DFT results

crystal & space group & method & remark & result & expt. \\
\hline
AgBa3 & Immm & DFT-r2SCAN & - & unscreened free-carrier plasma energy ħω_p 2.32 eV; lowest of the three principal unscreened plasma energies 1.66 eV; energy of the lowest-lying plasmon 4.44 eV; width of the transparency window above the plasmon 0.00 eV; quasi-static Q_LSPR (−ε1/ε2) at 633 nm 0.30; solar absorptance of an opaque sample 48 % & - \\
K3Ra2UO6 & C2/m & r2SCAN+U & - & ΔHf -2.63 eV per atom & - \\
IrNi3Zn4 & Pmmm & DFT-r2SCAN & - & interband part of Im ε(ω) at a photon energy of 3 eV 8.7; interband part of Im ε(ω) at a photon energy of 5 eV 9.7 & - \\
Cs3Ir2H9 & P63/mmc & DFT-r2SCAN & - & shortest Ir–H bond length 1.61 Å; shortest Cs–H bond length 3.14 Å & - \\
Br6In2MnZn & P1 & r2SCAN+U+rVV10 & - & shortest Zn–Br bond length 2.35 Å; shortest Mn–Br bond length 2.45 Å; shortest In–Br bond length 2.99 Å & - \\
O10Pb2Se3V & P21/c & r2SCAN+U & - & effective mass of electrons at an angle of 17° to the crystallographic a axis 7.2 m0; electron effective mass along a direction 17° from the reciprocal axis c* 10 m0; b-axis electron effective mass 42 m0 & - \\
Cs4PtH6 & Im-3m & r2SCAN+rVV10 & - & electric field gradient (EFG) Vzz at cesium nuclei -16.6 ×10²¹ V/m²; asymmetry parameter of the electric field gradient at Cs 0.00; magnitude of the Cs quadrupole coupling constant 1.37 MHz; highest Cs NQR frequency 0.294 MHz; electric field gradient (EFG) Vzz at platinum nuclei 0.00 ×10²¹ V/m²; electric field gradient (EFG) Vzz at hydrogen nuclei 1.19 ×10²¹ V/m² & - \\
AgAlS4Sb & Imma & DFT-r2SCAN & - & unscreened free-carrier plasma energy ħω_p 2.35 eV; lowest of the three principal unscreened plasma energies 1.94 eV; energy of the lowest-lying plasmon 0.87 eV; width of the transparency window above the plasmon 0.10 eV; solar absorptance of an opaque sample 74 %; visible light transmittance of a 10 nm film 70 % & - \\
AlAs3Ni12 & P4/mmm & DFT-r2SCAN & - & interband part of Im ε(ω) at a photon energy of 3 eV 9.4; interband part of Im ε(ω) at a photon energy of 5 eV 9.0 & - \\
Ir2La3Pt2Si4 & Immm & DFT-r2SCAN & - & unscreened free-carrier plasma energy ħω_p 2.85 eV; lowest of the three principal unscreened plasma energies 2.37 eV; energy of the lowest-lying plasmon 15.00 eV; solar absorptance of an opaque sample 51 %; visible light transmittance of a 10 nm film 36 %; width of the hyperbolic frequency range 0.00 eV & - \\
Cs5P2Br2 & Cmce & r2SCAN+rVV10 & - & electric field gradient (EFG) Vzz at phosphorus nuclei -8.68 ×10²¹ V/m²; asymmetry parameter of the electric field gradient at P 0.19; electric field gradient (EFG) Vzz at bromine nuclei 1.04 ×10²¹ V/m²; asymmetry parameter of the electric field gradient at Br 0.09; magnitude of the Br quadrupole coupling constant 7.74 MHz; highest Br NQR frequency 3.88 MHz & - \\
Ho3YIn4Te8 & R-3m & r2SCAN+rVV10 & - & V/N 32.9 Å^3/atom & - \\
MnMo2NSn & P4/mmm & DFT-r2SCAN & - & reflectance at a wavelength of 450 nm 51 %; reflectance at a wavelength of 550 nm 58 %; reflectance at a wavelength of 633 nm 58 %; reflectance at a wavelength of 650 nm 59 % & - \\
AlCuGeTe4 & I-4 & r2SCAN+rVV10 & - & bulk modulus B0 39 GPa & - \\
As2BiPZr4 & P-6m2 & DFT-r2SCAN & - & N_4d(EF) of Zr in states/(eV·Zr atom) 0.46; N_6s(EF) of Bi in states/(eV·Bi atom) 0.010; N_6p(EF) of Bi in states/(eV·Bi atom) 0.060; N_4s(EF) of As in states/(eV·As atom) 0.001; N_4p(EF) of As in states/(eV·As atom) 0.033; N_3p(EF) of P in states/(eV·P atom) 0.040 & - \\
CuGa5La6 & Cmmm & DFT-r2SCAN & - & density of states at the Fermi energy 0.88 per eV per atom & - \\
MoNi14Rh & Amm2 & DFT-r2SCAN & - & total magnetic moment per atom 0.56 Bohr magnetons per atom & - \\
C7H5CuN4S & P21/c & r2SCAN+rVV10 & - & V/N 10.9 Å^3/atom & - \\
AuSn & P21/m & DFT-r2SCAN & - & theoretical energy band gap 0.00 eV & AuSn (B8_1, P63/mmc): band gap 0 eV (a metal, no gap) \\
C11H12O2S2 & P21 & r2SCAN+rVV10 & - & energy above the hull (EAH) 233 meV/atom; crystal binding energy relative to isolated atoms 4.72 eV per atom; crystal density 1.50 g cm⁻³ & - \\
Mg3Pd12Y & P4/mmm & DFT-r2SCAN & - & electric field gradient (EFG) Vzz at yttrium nuclei -0.72 ×10²¹ V/m²; asymmetry parameter of the electric field gradient at Y 0.00 & - \\
Ba2Pt6InAl & R-3m & DFT-r2SCAN & - & reflectance at a wavelength of 450 nm 53 %; reflectance at a wavelength of 550 nm 51 %; reflectance at a wavelength of 633 nm 54 %; reflectance at a wavelength of 650 nm 55 % & - \\
HfHo2S5 & Pnma & DFT-HSE06 & 4f levels left out & theoretical energy band gap 2.03 eV & - \\
Br8CdCo2Cs & R-3 & DFT-r2SCAN & - & mean Co spin magnetic moment including the spin polarization it induces 3.49 μ_B & - \\
Cu2Si & Cm & DFT-r2SCAN & - & N_3d(EF) of Cu in states/(eV·Cu atom) 0.086; N_3p(EF) of Si in states/(eV·Si atom) 0.31 & - \\
Cr3O8Ra2Y & P4/mmm & r2SCAN+U & - & shortest Cr–O bond length 1.88 Å; shortest Y–O bond length 2.42 Å; shortest Ra–O bond length 2.78 Å & - \\
Au3Zn3Zr2 & R3m & DFT-r2SCAN & - & C11 187 GPa; C12 118 GPa; C13 102 GPa; C33 203 GPa; C44 20.2 GPa; C14 -18.9 GPa & - \\
BaFN2 & Pmmn & DFT-r2SCAN & - & reflectance at a wavelength of 450 nm 4 %; reflectance at a wavelength of 550 nm 2 %; reflectance at a wavelength of 633 nm 1 %; reflectance at a wavelength of 650 nm 1 % & - \\
C10H6Cd2O10 & C2/c & r2SCAN+rVV10 & - & VB1–VB2 splitting 0.00 eV & - \\
AgAsO5V & P21/c & r2SCAN+U & - & CBM effective mass 3.70 m0 & - \\
rhombohedral N3Na & - & DFT-r2SCAN & - & effective hole mass parallel to the ab plane 3.4 m0; hole effective mass along c 3.6 m0 & - \\
BiPuRb2Se4 & P2/m & DFT-HSE06 & - & theoretical energy band gap 1.93 eV & - \\